DFT results

According to TPSS, Cs5KS6 [Amm2] (remark: doubtful) has a harmonic mean of the directional hole effective masses of 3.118 mₑ.

At the r²SCAN level, ordered Hg0.4Zn0.6Te [Cm, #8] shows a harmonic mean of the directional hole effective masses of 0.149 mₑ.